First-principles data

compound & symmetry & case & functional & IP [eV] \\
\hline
(100) Hg$_{2}$Te$_{3}$Zn surface & I-4m2 & 4.5 Å film & r²SCAN+D3(BJ) & 5.18 \\